amorphous-phase InGaZnO4, In atom (bonded to 5 O; 2.93 Å from the defect) at an O vacancy (charge 0; the missing O was bonded to 1 In, 1 Ga and 2 Zn; nearest metals Zn at 1.5 Å, Ga at 2.0 Å, Zn at 2.3 Å, In at 2.9 Å and Ga at 3.3 Å)
functional: DFT (r2SCAN)
remark: such values missed their lab check, which had only other elements; a learned potential made the glass
quadrupole coupling C_Q of ¹¹⁵In: 231 MHz
field-gradient asymmetry η: 0.53